Calculated properties

outward diffusion of C at the N-terminated ε-TaN(10-11) surface (1.2 C atoms/nm², from its most stable site up to 2.15 Å deep to that on the surface) was studied in rev-vdW-DF2 (remark: not checked against measurements; a host atom moved far off its site; metastable, as a structure with a displaced host atom lies lower; rough, as the saddle is mainly a motion of other atoms), where its ZPE correction to the activation energy equals -0.02 eV and its pre-exponential factor at 300 °C equals 8e+12 s⁻¹.